r2SCAN+SOC gives free holes in La4Ti3O12 [R-3] a (PF/τ)_max (300 K) of 19 ×10¹⁰ W/(m K² s), a (PF/τ)_max (600 K) of 24 ×10¹⁰ W/(m K² s) and a (PF/τ)_max (900 K) of 25 ×10¹⁰ W/(m K² s).
r2SCAN+U predicts that KCr3(SO4)2(OH)6 [R-3m] has a phonon free energy at 50 K of 140 meV atom⁻¹, a phonon free energy at 100 K of 139 meV atom⁻¹, a phonon free energy at 200 K of 133 meV atom⁻¹, a phonon free energy at 298 K of 122 meV atom⁻¹, a phonon free energy at 600 K of 59 meV atom⁻¹ and a phonon free energy at 1000 K of -71 meV atom⁻¹.